Simulation summary

crystal  space group  functional  remark  result
orthorhombic gold aluminum silicide Au<sub>8</sub>Al<sub>2</sub>Si  Immm, No. 71  r2SCAN  elastically unstable  density 14.5 g/cm³
tetragonal intermetallic Mg<sub>2</sub>Pt<sub>9</sub>Au  P4/mmm, No. 123  r2SCAN  -  calculated band gap 0.00 eV
monoclinic cobalt gold fluoride CoAu<sub>2</sub>F<sub>8</sub>  C2/m, No. 12  r2SCAN+U+rVV10  -  spin polarisation of current -13 %
rhombohedral zirconium tin sulfide Zr<sub>4</sub>SnS<sub>8</sub>  R-3m, No. 166  r2SCAN  -  absorption of a small sphere in water (400 to 700 nm) 7.7 μm²/μm³; absorption of a small sphere in water (700 to 1350 nm) 10 μm²/μm³
triclinic intermetallic ZrTi<sub>3</sub>Zn  P-1, No. 2  r2SCAN  -  Curie Weiss temperature -3.7 K
hexagonal intermetallic La<sub>10</sub>Ga<sub>3</sub>Bi<sub>3</sub>  P-62m, No. 189  r2SCAN  -  mean interband ε2 from 800 to 2500 nm 27
Y2Pt3GaSn4  P-4m2  r2SCAN  -  mean Bader basin volume (Y) 17.2 Å³; mean Bader basin volume (Pt) 26.8 Å³; mean Bader basin volume (Ga) 17.6 Å³; mean Bader basin volume (Sn) 21.1 Å³
orthorhombic Sc<sub>2</sub>AsSe  Pmmn, No. 59  r2SCAN  -  resistivity times mean free path along worst axis 26.8 ×10⁻¹⁶ Ω m²